With ωB97M-V//ωB97X-D3(BJ), we obtain for gaseous Nb(NtBu)(NEt2) (name: (tert-butylimido)(diethylamido)niobium) (remark: a ground state's spin is unsure; spin-contaminated) a Nb 5s character of the excess-electron orbital in the relaxed anion of 62 %, a Nb 4d character of the excess-electron orbital in the relaxed anion of 28 %, a residual weight of the relaxed anion's extra-electron orbital after projecting out the occupied free-atom shells of 5 % and a √⟨r²⟩ of the excess-electron orbital at the anion's equilibrium structure of 2.3 Å.